Calculated properties

MACE-MPA-0 (machine-learned potential) predicts that Ti$_{2}$Pt$_{2}$Cu$_{2}$InAl (P$\bar{4}$m2, no. 115) has a polycrystalline shear modulus in the Voigt-Reuss-Hill approximation of 45.31 GPa, a Hill-averaged Young's modulus of 123.8 GPa, a C$_{11}$ of 240.8 GPa, a C$_{12}$ of 65.46 GPa, a C$_{13}$ of 148.3 GPa and a C$_{33}$ of 186.2 GPa.
PET-OMAD-S (machine-learned potential) gives Sn$_{8}$PbSi (I$\bar{4}$, no. 82) a polycrystalline shear modulus in the Voigt-Reuss-Hill approximation of 17.69 GPa, a Hill-averaged Young's modulus of 46.44 GPa, a C$_{11}$ of 61.02 GPa, a C$_{12}$ of 29.20 GPa, a C$_{13}$ of 33.23 GPa and a C$_{33}$ of 57.81 GPa.
HSE predicts that In4P2BiSb (P3m1) has a polycrystalline shear modulus in the Voigt-Reuss-Hill approximation of 23.16 GPa, a Hill-averaged Young's modulus of 60.22 GPa, a C$_{11}$ of 81.95 GPa, a C$_{12}$ of 38.84 GPa, a C$_{13}$ of 26.69 GPa and a C$_{33}$ of 103.2 GPa.
GGA-PBEsol predicts that CuAl$_{7}$ (P4/mmm, no. 123) has a polycrystalline shear modulus in the Voigt-Reuss-Hill approximation of 35.67 GPa, a Hill-averaged Young's modulus of 94.71 GPa, a C$_{11}$ of 126.4 GPa, a C$_{12}$ of 88.68 GPa, a C$_{13}$ of 65.09 GPa and a C$_{33}$ of 134.5 GPa.